r²SCAN with HSE06 band edges gives Se on Si's site in La3AgSiSe7 in P63 (in the growth that favours it most) a defect formation energy ΔH$_{D}$,q (q = +2, E$_{F}$ = E$_{V}$) of 0.82 eV, a defect formation energy ΔH$_{D}$,q (q = +1, E$_{F}$ = E$_{V}$) of 1.03 eV, a defect formation energy ΔH$_{D}$,q (q = 0, E$_{F}$ = E$_{V}$) of 1.58 eV, a defect formation energy ΔH$_{D}$,q (q = -1, E$_{F}$ = E$_{V}$) of 3.08 eV and a defect formation energy ΔH$_{D}$,q (q = -2, E$_{F}$ = E$_{V}$) of 4.66 eV.
r²SCAN+rVV10 with HSE06 band edges gives an aluminum vacancy in AlAsCdSe in R3m, no. 160 (Δμ at the growth limit of lowest defect ΔH$_{f}$) (remark: further charges may be stable) a defect formation energy ΔH$_{D}$,q (q = +1, E$_{F}$ = E$_{V}$) of 2.37 eV, a defect formation energy ΔH$_{D}$,q (q = 0, E$_{F}$ = E$_{V}$) of 3.26 eV, a defect formation energy ΔH$_{D}$,q (q = -1, E$_{F}$ = E$_{V}$) of 4.26 eV, a defect formation energy ΔH$_{D}$,q (q = -2, E$_{F}$ = E$_{V}$) of 5.20 eV and a defect formation energy ΔH$_{D}$,q (q = -3, E$_{F}$ = E$_{V}$) of 6.86 eV.
r²SCAN+rVV10 with HSE06 band edges gives hydrogen at an interstitial site in Ba$_{3}$Cs$_{2}$Cu$_{2}$S$_{10}$Sb$_{2}$ in C2/m, no. 12 (Δμ at the growth limit of lowest defect ΔH$_{f}$) a defect formation energy ΔH$_{D}$,q (q = +1, E$_{F}$ = E$_{V}$) of 0.41 eV and a defect formation energy ΔH$_{D}$,q (q = -1, E$_{F}$ = E$_{V}$) of 2.32 eV.
r²SCAN with HSE06 band edges predicts that an aluminum substitutional on zinc in beta-O$_{7}$P$_{2}$Zn$_{2}$ (Δμ at the growth limit of lowest defect ΔH$_{f}$) (remark: further charges may be stable) has a defect formation energy ΔH$_{D}$,q (q = +1, E$_{F}$ = E$_{V}$) of -2.88 eV and a defect formation energy ΔH$_{D}$,q (q = 0, E$_{F}$ = E$_{V}$) of 2.50 eV.
r²SCAN with HSE06 band edges predicts that a phosphorus vacancy in CdP$_{4}$ in P2$_{1}$/c, no. 14 (Wyckoff 4e, fractional coordinates (0.4, 0.6, 0.1), defect formation energy minimized over allowed chemical potentials) (remark: further charges may be stable) has a defect formation energy ΔH$_{D}$,q (q = +1, E$_{F}$ = E$_{V}$) of 1.28 eV and a defect formation energy ΔH$_{D}$,q (q = -1, E$_{F}$ = E$_{V}$) of 1.47 eV.
r²SCAN+rVV10 with HSE06 band edges predicts that a copper antisite on the magnesium site in Cu$_{2}$MgSnTe$_{4}$ in I$\bar{4}$, no. 82 (Δμ at the growth limit of lowest defect ΔH$_{f}$) has a defect formation energy ΔH$_{D}$,q (q = 0, E$_{F}$ = E$_{V}$) of 0.31 eV and a defect formation energy ΔH$_{D}$,q (q = -1, E$_{F}$ = E$_{V}$) of 0.35 eV.
r²SCAN+rVV10 with HSE06 band edges predicts that S on Sb's site in stibnite Sb2S3 in Pnma (site 4c at 0.03 0.25 0.17, in the growth that favours it most) (remark: further charges may be stable) has a defect formation energy ΔH$_{D}$,q (q = +1, E$_{F}$ = E$_{V}$) of 0.35 eV, a defect formation energy ΔH$_{D}$,q (q = 0, E$_{F}$ = E$_{V}$) of 0.99 eV and a defect formation energy ΔH$_{D}$,q (q = -1, E$_{F}$ = E$_{V}$) of 1.50 eV.
r²SCAN with HSE06 band edges gives lithium at an interstitial site in 2H-Si (Δμ at the growth limit of lowest defect ΔH$_{f}$) a defect formation energy ΔH$_{D}$,q (q = +1, E$_{F}$ = E$_{V}$) of -0.05 eV and a defect formation energy ΔH$_{D}$,q (q = 0, E$_{F}$ = E$_{V}$) of 0.90 eV.